Calculations on CN [Pnnm] (biaxially strained by -0.5% in the (010) plane) with r2SCAN meta-GGA yield a calculated energy band gap of 4.1 eV.
Calculations on Mg2CdZnO4 [P-4m2] (-1% uniaxial strain along [001]) with BLYP yield a strain energy per atom of 0.257 meV per atom and an applied uniaxial stress (σ > 0 for tension) of -0.528 GPa.
Calculations on GePbSSe2Sn [Amm2] with SevenNet-0 (machine-learned potential) yield an E_f of -0.4 eV/atom.
Calculations on Mo3Ir [Pm-3n] with PBEsol+DMFT yield a max. long-lived d moment (PM state) of 0.130 μB, a largest unscreened (instantaneous) d-shell local moment of 1.770 μB and a quasiparticle mass enhancement of 1.114.
Calculations on Au4GeBi2S [I4/mmm] with DFT (PBEsol) yield a lowest zone-center optical phonon frequency (negative if imaginary) of -193.4 1/cm.
Calculations on RbTlS [R3m] with r2SCAN+D3(BJ)-ATM yield a lowest zone-center optical phonon frequency (negative if imaginary) of 66.19 1/cm, an ε∞ (isotropic average) of 5.090 and a n_avg (long-wavelength limit, mean over directions) of 2.256.
Calculations on AsHSrZn [P3m1] with PBEsol on HSE06 bands with spin–orbit coupling yield an electron mobility averaged over all directions at room temperature of 112.0 cm²/Vs, a basal-plane electron mobility at room temperature of 145.7 cm²/Vs, a c-axis component of the electron mobility tensor at room temperature of 44.59 cm²/Vs, a μp at room temperature (isotropic average) of 124.0 cm²/Vs, a mobility of holes parallel to the basal plane at room temperature of 145.5 cm²/Vs and a hole mobility μh along [001] at room temperature of 80.97 cm²/Vs.
With DFT (PBEsol), we obtain for LaP2Sc [P4/mmm] a cell volume per atom of 23 Å³ per atom.
With BEEF-vdW, we obtain for AuF6O2 [P-1] (1 GPa) a highest spin moment of any atom of 0.463 μB.
With HSE06 hybrid DFT, we obtain for C4HfTa3 [Pmmm] a density of states N(E) averaged over approximately EF ± 0.2 eV of 0.261 states/eV per atom, a VRH shear modulus G of 237.1 GPa, an aggregate Young's modulus Y (VRH) of 571.9 GPa, a Poisson's ratio (Hill) of 0.206, a polycrystalline P-wave velocity of 6.737 km/s and an aggregate shear-wave velocity VS of 4.099 km/s.
With rigid-ion Morse (force field), we obtain for pyrochlore O7Sc2Si2 [Fd-3m] (2 GPa) (remark: without LO-TO splitting) a highest optical phonon frequency at Γ of 944 1/cm.
With HSE06 hybrid DFT, we obtain for Hf3Mo [Immm] (using the Ti3Mo cell parameters) a density of states N(E) averaged over approximately EF ± 0.2 eV of 0.706 states/eV per atom and an average electron speed at the Fermi level of 4.905 10⁵ m/s.